Computed values

[vdW-DF-C09] Si6GeC5 [C2] (remark: doubtful: it includes the strain energy of another functional's geometry): ΔE_mix vs. Imm2 SiGe and Imm2 SiC = 60.83 meV per atom
[vdW-DF-C09] ordered Si1.5Ge0.5C [C2] (remark: doubtful: it includes the strain energy of another functional's geometry): ΔE_mix vs. Imm2 SiGe and Imm2 SiC = 79.17 meV per atom